First-principles data

When tetragonal ZrTa₄Nb₅ (101) (space group P4/mmm) (top layer TaNb, then TaNb and ZrNb) is calculated with DFT (r2SCAN), the tensile surface stress averaged over directions is 2.1 N/m. We ran hybrid DFT (HSE06) on oxygen substituting for selenium in monoclinic TeSe₅ (space group C2) (Wyckoff site 4c, atomic coordinates 0.11, 0.62, 0.82) and found that its transition level above valence band (0/-2) is 0.91 eV and its transition level below conduction band (0/-2) is 0.47 eV.